BeSe (F-43m) (in tension along [100], other stresses relaxed) was studied in r²SCAN, where its initial modulus of elasticity equals 104 GPa.